Simulation summary

DFT-HSE06 run on Sn2Zn4SSe5 [Cm] finished: density = 4.938 g/cm³, mean distance to the nearest neighbour = 2.475 Å, lattice constant a = 13.37 Å, lattice constant b = 4.058 Å, lattice constant c = 11.95 Å, β of the conventional cell = 106.1 °